1. C4H7N3Se2 in P2_1/c: r2SCAN+D3(BJ) (remark: doubtful: the cells may differ in a second way, such as a distortion that only some of them made, so their differences needn't come from the stated change) harmonic mean of the directional hole effective masses 1.061 m₀
2. C28H12F4N4O2S2 in P-1, at 3 GPa: r2SCAN+D3(BJ) (remark: doubtful: two programs disagree under rVV10) harmonic mean of the directional hole effective masses 0.969 m₀
3. monoclinic ZrO2 in P2_1/c: HSE06 (remark: doubtful) harmonic mean of the directional hole effective masses 2.461 m₀
4. N in Immm, external pressure of 1.5 GPa: r²SCAN (remark: doubtful) harmonic mean of the directional hole effective masses 4.199 m₀
5. C3H6N8O6 in P-1: PBEsol+D3(BJ) (remark: doubtful) harmonic mean of the directional hole effective masses 3.674 m₀
6. rock-salt ZnO, -1% axial strain in the [111] direction: PBEsol+D3(BJ) (remark: doubtful) harmonic mean of the directional hole effective masses 0.747 m₀; vs experiment: unstrained ZnO (wurtzite, P63mc): hole mass = 0.59 m_e (single value)
7. CaWS4 (calcium tungsten sulfide) in P2/c: WC harmonic mean of the directional hole effective masses 0.596 m₀
8. Rb4BeAsP in Cm: MS1 (remark: doubtful) harmonic mean of the directional hole effective masses 2.089 m₀
9. YHCl2 in P6_3/mmc, +1% axial strain in the [1-100] direction: LDA (VWN) harmonic mean of the directional hole effective masses 1.905 m₀
10. GdCuSTe in R-3m, -0.5% axial strain in the [0001] direction: PBEsol harmonic mean of the directional hole effective masses 0.581 m₀, largest single-site spin moment (m_max) 6.749 μB, total energy per atom referenced to zero strain 0.158 meV atom⁻¹, uniaxial stress (tension positive) -0.352 GPa
11. Cs4SrCaMg2Bi4 in Ama2: PBEsol (remark: doubtful) harmonic mean of the directional hole effective masses 0.682 m₀
12. In2S3 in R-3c, -0.75% uniaxial strain along [0001]: r²SCAN harmonic mean of the directional hole effective masses 0.730 m₀, total energy per atom referenced to zero strain 0.379 meV atom⁻¹, uniaxial stress (tension positive) -0.675 GPa
13. InGaP2 (indium gallium phosphide) in P3m1, -1.5% equibiaxial strain in (0001): GLLB-SC harmonic mean of the directional hole effective masses 0.303 m₀
14. Pd2SiS6 in C2/m: rev-vdW-DF2 harmonic mean of the directional hole effective masses 1.165 m₀, median energy of optical excitations 2.224 eV
15. HfSnPtS6 (hafnium tin platinum sulfide) in P-31m: r2SCAN+rVV10 harmonic mean of the directional hole effective masses 1.187 m₀, relative energy vs. P312 ordering -40.63 meV atom⁻¹
16. C22H18B2 in P2_1/c, external pressure of 2 GPa: vdW-DF2 (remark: doubtful) harmonic mean of the directional hole effective masses 2.676 m₀
17. Cs2Mg2Zn6As3P3 in Fmm2, Fmm2-type order, 57% pairs of dissimilar atoms: r²SCAN harmonic mean of the directional hole effective masses 0.362 m₀, energy relative to the C2 ordering with 73% unlike pairs -5.120 meV atom⁻¹
18. C14H14Cl2N2OZn in P-1: LDA (remark: doubtful) harmonic mean of the directional hole effective masses 1.913 m₀
19. K5HF4 in R-3m: vdW-DF harmonic mean of the directional hole effective masses 5.023 m₀
20. Ba2YInAg2S2Se4 in C2/m, -0.75% axial strain in the [100] direction: PBEsol harmonic mean of the directional hole effective masses 0.429 m₀, total energy per atom referenced to zero strain 0.237 meV atom⁻¹, uniaxial stress (tension positive) -0.410 GPa
21. C2I4 in P2_1/c, external pressure of 2 GPa: rev-vdW-DF2 (remark: doubtful) harmonic mean of the directional hole effective masses 1.569 m₀
22. Mg5ZnSe3Te3 in P3m1, +1.5% biaxial strain in the (11-20) plane, other dimensions held: BLYP harmonic mean of the directional hole effective masses 0.371 m₀, total energy per atom referenced to zero strain 3.785 meV atom⁻¹, direction-averaged in-plane stress σ_ip (positive for tension) 1.213 GPa
23. O1-NiO2 in P-3m1, +3% uniaxial strain along [0001], other dimensions held: rVV10 (remark: doubtful: it relaxed to a cell whose proportions differ from the given one's by over 8%) harmonic mean of the directional hole effective masses 3.434 m₀, total energy per atom referenced to zero strain 1.191 meV atom⁻¹, uniaxial stress (tension positive) 1.175 GPa
24. InGa5BN7 in R3m: PBEsol harmonic mean of the directional hole effective masses 0.537 m₀